Computed values

* Cu(HO<sub>2</sub>)(H<sub>2</sub>O)<sub>5</sub>²⁺ (aq), octahedral, triplet, ligand bound by 1 OH, protonated at coordinated O; ligand, in any protonation state: peroxide: ωB97M-V/SMD//B3LYP-D4 with no outer waters (remark: a ligand is largely a radical, so the oxidation state is only formal) Wiberg bond order from Cu to the ligand's OH 0.04, lowest Wiberg index between copper and an aqua ligand 0.08, largest Cu–water Wiberg bond order 0.19